Crystal & Symmetry & Functional & Formation enthalpy [eV/atom] \\
\hline
B$_2$NSb & P3m1 & PET-OMat-S (machine-learned potential) & 0.77 \\
ScI2 & Fm-3m & PBE & -0.87 \\